Computed values

Crystal  Space group  Theory  Result
BeCo2Al6O12  R-3m  r2SCAN+U  computed least direct gap 3.84 eV
Cs2 S8 Sn2 Zn3  No. 5  HSE06 hybrid DFT  computed least direct gap 2.59 eV; computed band gap with spin-orbit coupling 2.57 eV